## formation of SiH₂Cl* and an adsorbed chlorine atom from SiH₂Cl₂* on silicon-terminated C49-type TiSi₂(021) (Miller indices for a < c < b)
harmonic transition-state theory on r²SCAN+rVV10//rev-vdW-DF2 results
remark: the same calculation in rev-vdW-DF2 missed its lab check on barriers; DFT didn't follow the whole path
log10 of the forward rate constant in s⁻¹ at 200 °C: 7.5
log10 of the forward rate constant in s⁻¹ at 300 °C: 8.2
log10 of the forward rate constant in s⁻¹ at 400 °C: 8.7
lg(k_rev/s⁻¹) at 300 °C, site-normalised, unit coverages: -3.2
log₁₀ of the surface reaction probability per collision from the gas phase at 300 °C: -4.9

## H-transfer step from adsorbed HCO to the Mo(321) surface, HCO* → CO* + H*
harmonic transition-state theory on r²SCAN+rVV10//rev-vdW-DF2 results
remark: the same calculation in rev-vdW-DF2 missed its lab check on barriers
log10 of the forward rate constant in s⁻¹ at 200 °C: 8.7
log10 of the forward rate constant in s⁻¹ at 300 °C: 9.6
log10 of the forward rate constant in s⁻¹ at 400 °C: 10.2
lg(k_rev/s⁻¹) at 300 °C, site-normalised, unit coverages: 4.0

## ligand dissociation CoO(acac)* → acac* + CoO* on the (0001) facet of Co, acac: acetylacetonate
harmonic transition-state theory on RPBE//rev-vdW-DF2 results
remark: the saddle has no imaginary mode on a rigid slab
log10 of the forward rate constant in s⁻¹ at 200 °C: -7.1
log10 of the forward rate constant in s⁻¹ at 300 °C: -3.9
log10 of the forward rate constant in s⁻¹ at 400 °C: -1.6
lg(k_rev/s⁻¹) at 300 °C, site-normalised, unit coverages: 8.4

## CH₃CH₂CH₃(a) → CH₃CH₂CH₂(a) + H(a) on the (110) face of CsCl-prototype RuSi terminated by both Ru and Si
harmonic transition-state theory on rev-vdW-DF2 results
remark: this method missed its lab check on barriers
log10 of the forward rate constant in s⁻¹ at 200 °C: 1.7
log10 of the forward rate constant in s⁻¹ at 300 °C: 3.4
log10 of the forward rate constant in s⁻¹ at 400 °C: 4.7
lg(k_rev/s⁻¹) at 300 °C, site-normalised, unit coverages: 8.3
log₁₀ of the surface reaction probability per collision from the gas phase at 300 °C: -8.8